Computed values

monoclinic SnGe2Te3 (Cm), (0 1 0) surface, 6.4 Å thick film
functional: HSE03
CBM depth below vacuum: 4.06 eV

tetragonal ordered SrHf0.5Zr0.5O3 (I4/m), (1 0 0) surface, 11.5 Å thick film
functional: DFT-PBEsol
CBM depth below vacuum: 2.12 eV